First-principles data

Task: estimate the HSE06 hybrid DFT result for fluorine substituting for oxygen (FO) in hexagonal La₂O₃ (charge 0, spin 1/2, on the O site with 6 La at a mean 2.73 Å, about C3v symmetry, nucleus: La with 7 O at 2.37 to 2.86 Å, with the most spin, mean of 3 alike) (remark: hardly checked against measurements for such a metal; this charge is never the stable one; the defect's images may have set the spin's place; the orbital term is left out, and may be large; the isotropic part lacks core polarization).
Answer: A_iso(¹³⁹La) -4.95 MHz and ¹³⁹La dipolar hyperfine term A_dip (A∥ = A_iso + 2A_dip) 5.37 MHz